Formula, Space group, System, Theory, Remark, Result
tetragonal MnFeSn4, "I422, no. 97", -, TM, -, net spin moment 0.6 μB per atom
SrIrIn2, -, "slab model of the (001) surface, with a thickness of about 8 Å", DFT-LDA, doubtful, DOS within ~0.2 eV of EF 0.559 states/eV per atom